crystal, space group, system, method, migration barrier via the ion's own sites only [eV]
ordered In1.75Ga0.25O3, C2/c, "vacancy-mediated In self-diffusion, ion charge: 3, path: the easiest", r²SCAN on a learned potential's paths, 2.09
ordered Mg0.25Zn0.75Se, P-43m, "vacancy-mediated Mg self-diffusion, ion charge: 2, path: the easiest", r²SCAN on a learned potential's paths, 1.66